Task: estimate the SevenNet-l3i5+D3(BJ) (machine-learned potential) result for HfZrSe4 (Pmmn).
Answer: formation energy from the elements -1.10 eV/atom

Task: estimate the GGA-PBE result for LaCuTa2O7 (I-4m2).
Answer: formation energy from the elements -2.62 eV/atom

Q: What does GGA-PBEsol give for MgAl4HfN6 (Cm, no. 8)?
A: The formation energy from the elements is -1.46 eV/atom.

Q: What does PET-OMat-S (machine-learned potential) give for NiInSn (Cm, no. 8)?
A: The formation energy from the elements is -0.19 eV/atom.

Task: estimate the MACE-MPA-0 (machine-learned potential) result for TiSi (Cmmm).
Answer: formation energy from the elements -0.54 eV/atom
In experiments on TiSi (orthorhombic, Pnma), the formation enthalpy is -39.2 kcal/mol.

Q: What does revPBE give for PbAl2HfO6 (Imm2, no. 44) (remark: doubtful: it includes the strain energy of another functional's geometry)?
A: The formation energy from the elements is -2.47 eV/atom.

Q: What does r²SCAN give for Zn3SeTe2 (Imm2, no. 44)?
A: The formation energy from the elements is -0.65 eV/atom.

Task: estimate the LAK result for Sr2RuPbO6 (I4/m, no. 87) (remark: doubtful: it includes the strain energy of another functional's geometry).
Answer: formation energy from the elements -2.04 eV/atom